Computed values

compound & space group & system & functional & remark & lowest optical phonon at the zone centre (negative if imaginary) [cm⁻¹] \\
\hline
monoclinic YVOSe2 & C2/m & at a pressure of 2.5 GPa & MACE-MPA-0 (machine-learned potential) & - & 68.70 \\
LaAgOSe & P4/nmm & -2% uniaxial strain along [001] & HSE06 & - & 46.87 \\
trigonal WIr2Si2 & P-3m1 & - & PET-MAD-S 1.6 (machine-learned potential) & doubtful: it relaxed to a cell whose proportions differ from the given one's by over 8% & 103.7 \\
MgPd2In3 & P6/mmm & - & PBEsol & doubtful: two programs disagree under PBEsol & -58.20 \\